gallium nitride, Rh-on-Ga substitution (Rh_Ga), charge 0, spin 1, about C3v symmetry, nucleus: Ga with 4 N at 1.94 to 1.96 Å, 3.22 Å from the atom with the most spin, mean of 3 alike
functional: DD-PBE0 on HSE06 geometries
remark: the sign means little, as η is near 1
⁶⁹Ga nuclear quadrupole coupling eQV_zz/h: 6.23 MHz